Calculated properties

Formula	System	Method	WBI(Ge–O_leaving)	IAO atomic charge at the Ge centre [e]	IAO charge q(O) of the leaving atom [e]
TS2 for H3O⁺-promoted hydrolytic cleavage of the Ge–O bond of Ge(OH)–OGeOH, a cluster model of GeO, in water	3 further explicit waters, etchant at 1 mol/L, associative path; at this point: H transfer	ωB97M-V/SMD//B3LYP-D4	0.64	0.90	-0.82
fourth intermediate in the aqueous cleavage of the Ge-O bond of Ge(OH)3-OSiH3 (a cluster model of SiGe's oxide) by oxalic acid	3 further explicit waters, etchant at 1 mol/L, associative path; at this point: adduct	ωB97M-V/SMD//B3LYP-D4	0.66	1.71	-0.99
seventh transition state in the aqueous cleavage of the Ge-O bond of Ge(OH)3-OSiH3 (a cluster model of SiGe's oxide) by oxalic acid	3 further explicit waters, etchant at 1 mol/L, associative path; at this point: Ge-O breaks	ωB97M-V/SMD//B3LYP-D4	0.14	1.72	-0.87